r2SCAN-D4//ωB97X-D3(BJ) predicts that Cl⁻ formation from gaseous InCl2(OCH2CF3) by electron-induced ion-pair dissociation, leaving InCl(OCH2CF3)⁺ (remark: not checked against measurements) has a thermodynamic energy threshold E_thr at 0 K of 7.85 eV.